Computed values

When Ru on Cu's site at the top of the slip by 1/6[11-2] on (111) in Cu (copper) (#225) is calculated with DFT (r2SCAN) (remark: not checked against measurements), the segregation energy (on the site nearest the fault plane, negative if bound) is 0.016 eV, the segregation energy (on the lowest site near the fault, negative if bound) is -0.010 eV and the change in the fault energy per 1% of sites (estimated for a dilute random solution) is 1.1 mJ/m².